First-principles data

With r2SCAN+rVV10, we obtain for the Hf2Cr2C3(31-1) surface [C2/m] a work function φ of 3.96 eV.

Calculations on InB15As8P8 [C2] with r2SCANh yield a calculated electronic band gap of 1.28 eV.

With DFT (r2SCAN), we obtain for the Ti9O2N4(11-22) surface [P-3c1] a surface energy of 2.26 J/m^2.

Calculations on V4O7 [P-1] with r2SCAN+U+rVV10 yield a shear modulus of 92 GPa and a tensile modulus of 243 GPa.

With hybrid DFT (HSE06), we obtain for Ti8O13 [R-3] a net magnetic moment μ of 0.29 Bohr magnetons per atom.

With r2SCAN+rVV10, we obtain for the (10-14) surface of MgZrO3 [R3c] a surface energy of 1.94 J/m^2.

With DFT (r2SCAN), we obtain for the Zr4CuSi(101) surface [P4/mcc] a work function φ of 3.42 eV.

With DFT (r2SCAN), we obtain for the (101) surface of Sr2CaAlO4F [Fmmm] a surface energy of 1.03 J/m^2.

Calculations on MgZrBi [P4/nmm] with DFT (r2SCAN) yield a crystal density of 7.36 g/cm³, a formation energy ΔEcp relative to the most competing phases of -98 meV/atom, a crystal binding energy relative to isolated atoms of 3.66 eV atom⁻¹ and a density of states at the Fermi level of 0.24 per eV per atom.

With r2SCAN0, we obtain for BaHfSi3O9 [P-6c2] a calculated min. direct gap of 7.74 eV, a crystal density of 4.59 g/cm³ and a formation energy ΔEcp relative to the most competing phases of -21 meV/atom.

Calculations on Na2Ti2Sb2O [I4/mmm] with DFT (r2SCAN) yield a particle elongation (Gibbs–Wulff construction) of 1, a flatness of the crystal's equilibrium form of 2.84, a surface area fraction of the dominant form on the equilibrium crystal shape of 56 %, an area-averaged γ of the equilibrium crystal shape (ECS) of 0.457 J/m^2, an energy of formation for a particle 5 nanometres in size of -1.165 eV atom⁻¹ and an equilibrium morphology sphericity of 0.78.

Calculations on InAlO2 [R-3m] with DFT (r2SCAN) yield a crystal density of 6.17 g/cm³, a formation energy ΔEcp relative to the most competing phases of 66 meV/atom, a crystal binding energy relative to isolated atoms of 5.30 eV atom⁻¹ and a density of states at the Fermi level of 0.00 per eV per atom.

Calculations on the NdCu2Ge2(116) surface [I4/mmm] with DFT (r2SCAN) yield a work function φ of 3.87 eV.

With the study of doping limits (r2SCAN+rVV10, against HSE06's band edges), we obtain for In2Te2Se [Cc] a p-type Fermi level limit above Ev of 0.25 eV.

With DFT (r2SCAN), we obtain for Ag2TiSe3 [C2/m] a cell volume per atom of 22.3 A^3/atom.

Calculations on TbBr [R-3m] with r2SCAN+rVV10 yield a crystal density of 6.56 g/cm³ and a formation energy ΔEcp relative to the most competing phases of 13 meV/atom.

Calculations on Sc3BiO [Pm-3m] with r2SCANh yield a calculated electronic band gap of 0.00 eV.

With r2SCAN+rVV10, we obtain for the HfAsTe(010) surface [Immm] a work function φ of 4.92 eV.

With r2SCANh, we obtain for Al15Si8SbSe8 [C2] a heat of formation of -0.34 eV atom⁻¹.

Calculations on HfGe [Fm-3m] with DFT (r2SCAN) yield a cell volume per atom of 19.9 A^3/atom.

Calculations on Ni2TiO4 [P4_122] with DFT (r2SCAN) yield a largest atomic magnetic moment of 1.58 μB, a magnetization of 0.00 T and an energy of the lowest non-ferromagnetic order relative to the ferromagnetic state of -20 meV per magnetic atom.

Calculations on Sr5CaO6 [C2/m] with DFT (r2SCAN) yield a crystal density of 4.79 g/cm³, a formation energy ΔEcp relative to the most competing phases of 17 meV/atom and a crystal binding energy relative to isolated atoms of 5.33 eV atom⁻¹.

With DFT (r2SCAN), we obtain for Ti18BC15 [C2/m] a net magnetic moment μ of 0.00 Bohr magnetons per atom.

With DFT (r2SCAN), we obtain for Na3Cu2H6 [I4/mmm] a crystal density of 2.99 g/cm³, a formation energy ΔEcp relative to the most competing phases of 42 meV/atom, a crystal binding energy relative to isolated atoms of 2.42 eV atom⁻¹ and a density of states at the Fermi level of 0.05 per eV per atom.

Calculations on DyAuGe [P63mc] with DFT (r2SCAN) yield a heat of formation of -0.93 eV atom⁻¹.

Calculations on Mg5Ir3O12 [P-62m] with DFT (r2SCAN) yield a cell volume per atom of 10.4 A^3/atom.

With DFT (r2SCAN), we obtain for Ba3Hf2O7 [I4/mmm] an area fraction of {001} facets in the Wulff shape of 46.9 %.

Calculations on Mn5Al [Cmmm] with DFT (r2SCAN) (remark: the magnetic order is undecided) yield a net magnetic moment μ of 0.33 Bohr magnetons per atom.

Calculations on Ca2V3O8 [C2/m] with r2SCAN+U (on a learned potential's structures, which DFT didn't relax again where its forces were small, with any size correction from that potential's own relaxations) yield a 3D percolation barrier for interstitial H migration of 0.89 eV.

Calculations on the (101) surface of Ag2Ga2Se3S [C2] with DFT (r2SCAN) yield a surface energy of 0.40 J/m^2.

Calculations on MgHfRh2 [P4/mmm] with DFT (r2SCAN) yield a cell volume per atom of 16.0 A^3/atom.

With DFT (r2SCAN), we obtain for TaSn2 [Fddd] a B0 of 112 GPa.